Computed values

* Sn3Pt2S10 (space group C2/m), sheet, layer count 1: r2SCAN+D3(BJ) ionization energy 6.68 eV
* CaH2F4 (space group Fddd), (010) surface, 5.0 Å thick film: HSE06 ionization energy 10.59 eV